Calculated properties

HSE06 predicts that the O self-interstitial paired with Al-site Y (O_i–Y_Al) in α-Al2O3 (charge +2, spin 1, about C1 symmetry, nucleus: O with 3 Al at 1.90 to 2.17 Å, 1 O at 2.08 Å and 1 Y at 2.35 Å, 4.87 Å from the atom with the most spin) has a principal component of A(¹⁷O) with the smallest absolute value of 21.6 MHz, a principal component of A(¹⁷O) with the second-largest magnitude of 21.6 MHz, a ¹⁷O HFC principal value A_ii (greatest in magnitude) of -120 MHz and a core spin-polarisation contribution to A_iso(¹⁷O) of 40.0 MHz.

HSE06 gives Hf-site vanadium in monoclinic HfO2 (space group P2_1/c, monoclinic) (charge +2, spin 1/2, about C1 symmetry, nucleus: O with 3 Hf at 2.05 to 2.14 Å, 2.55 Å from the atom with the most spin) (remark: a lower, rearranged state exists) a principal component of A(¹⁷O) with the smallest absolute value of 1.23 MHz, a principal component of A(¹⁷O) with the second-largest magnitude of 1.69 MHz, a ¹⁷O HFC principal value A_ii (greatest in magnitude) of -55.5 MHz and a core spin-polarisation contribution to A_iso(¹⁷O) of 16.1 MHz.

HSE06 gives Zr-site Tc (TcZr) in monoclinic ZrO2 (charge -3, spin 1, about C1 symmetry, nucleus: O with 1 Tc at 1.98 Å and 2 Zr at 1.99 to 2.11 Å, 1.98 Å from the atom with the most spin) (remark: this charge is never the stable one; the ground state is unsure) a principal component of A(¹⁷O) with the smallest absolute value of -3.86 MHz, a principal component of A(¹⁷O) with the second-largest magnitude of 4.19 MHz, a ¹⁷O HFC principal value A_ii (greatest in magnitude) of -7.63 MHz and a core spin-polarisation contribution to A_iso(¹⁷O) of 4.32 MHz.